* reaction Ru(cyclo[C(CHCH3)CHCHCHCH])(dmpd)* → Ru(dmpd)* + cyclo[C(CHCH3)CHCHCHCH]* on Ru(10-11), dmpd: 2,4-dimethylpentadienyl: harmonic transition-state theory on RPBE//rev-vdW-DF2 (remark: close to its periodic image, so may depend on the cell's size; the barrier may be too low, as DFT didn't follow the whole path; the saddle is mainly another motion than the bond's breaking) 200 °C forward rate constant, log10(k/s⁻¹) 9.2, 300 °C forward rate constant, log10(k/s⁻¹) 9.8, 400 °C forward rate constant, log10(k/s⁻¹) 10.2